DFT results

[PBEsol on rescaled r2SCAN geometries] CoSi (P213), N trapped at a vacancy of Co, N next to 3 Si and 1 Co, including the vacancy's formation, N taken from NH3 with release of H2, removed Co referred to the pure element (remark: not checked against measurements): solution energy (without zero-point energy) = 4.74 eV, solution energy (with zero-point energy from r2SCAN) = 4.34 eV